First-principles data

## GeBi3SbTe7 (P3m1), neutral Bi-on-Te antisite (site 2 of 7), 36-atom cell, from the pure elements
SevenNet-l3i5 (machine-learned potential) results
remark: doubtful: it includes the strain energy of another functional's geometry
energy of formation: 0.89 eV

## Sc₃C₂F (P3̄m1, #164)
MACE-MPA-0 (machine-learned potential) results
atomic volume: 12.9 Å³ per atom

## arsenic trisulfide (As₂S₃) (P2₁/c, #14), sheet, 2 layers
PBE+D3(BJ) results
average nearest-neighbor distance ⟨dNN⟩: 2.286 angstrom
out-of-plane distance between the outermost atoms: 7.577 angstrom
average layer-to-layer distance: 4.736 angstrom

## alpha-quartz germanium dioxide, (0001) slab, 7.6 Å film
HSEsol results
calculated minimum direct band gap: 4.626 eV
measured: bulk GeO2 (hexagonal, quartz type, P3121): band gap = 6.6 eV

## TaNbC2 (P-6m2), (11-20) surface, 9.2 Å film
LDA results
surface energy σ: 2.65 J/m2

## In₂AlAsSb₂ (P3m1, #156)
HSE03 results
calculated energy band gap: 0.00 eV

## CsCdBr3 (P63/mmc), (10-10) surface, 19.8 Å film
LDA results
ionization potential (IP): 5.95 eV

## ScIn₂N₃ (Cmc2₁, #36), (1 0 0) slab, 16.0 Å film
LDA results
electron affinity (EA): 4.62 eV